Calculated properties

We ran ωB97X-D3(BJ) on the reactant complex of the gas-phase protolysis Ta((CH3)3CN)(N(CH3)2)3 + (CH3)2NNH2 → Ta(CH3N(CH3)NH)((CH3)3CN)(N(CH3)2)2 + HN(CH3)2 (2S+1 = 1) and found that its Ta–N distance (bond broken in the reaction) is 2.04 Å, its Ta–N Mayer BO (bond cleaved in the reaction) is 1.00, its H–N distance (bond broken in the reaction) is 1.02 Å, its H–N Mayer BO (bond cleaved in the reaction) is 0.97, its separation of the tantalum and nitrogen atoms between which the reaction forms a bond is 2.43 Å and its Mayer bond index of the Ta-N bond that the reaction creates is 0.38.